LDA run on rock-salt VO in Fm-3m finished: density of states within about 0.4 eV of the Fermi level = 1.141 states/eV per atom
PBE run on rhombohedral HfZrV₂H₈ in R3̄m, No. 166 finished: density of states within about 0.4 eV of the Fermi level = 0.450 states/eV per atom, spin polarisation near the Fermi level = 8.27 %
PBEsol run on monoclinic HfCoNiSi₂ in C2/m, No. 12 finished: density of states within about 0.4 eV of the Fermi level = 0.620 states/eV per atom
LDA+SOC run on MoReS4 in Pmma finished: density of states within about 0.4 eV of the Fermi level = 0.413 states/eV per atom
PBE run on tetragonal MnFe₂Co₆Si₃ in I4/mmm, No. 139, neutral Co vacancy defect (next to 4 Fe and 4 Si), supercell of 24 atoms (remark: doubtful) finished: density of states within about 0.4 eV of the Fermi level = 0.497 states/eV per atom, spin polarisation near the Fermi level = -3.80 %
LAK run on monoclinic Hf₃CN₂ in P2₁/m, No. 11, neutral C self-interstitial, supercell of 24 atoms finished: density of states within about 0.4 eV of the Fermi level = 0.200 states/eV per atom
optB88-vdW run on A15 Ti₃Ir, Pt dopant on an Ir site, substituted fraction x = 1/8 finished: density of states within about 0.4 eV of the Fermi level = 1.267 states/eV per atom
PBE+D3(BJ) run on Hf2TeSe3 in P-3m1, Nb substituting for Hf (next to 4 Se and 2 Te), 12.5% Nb finished: density of states within about 0.4 eV of the Fermi level = 0.258 states/eV per atom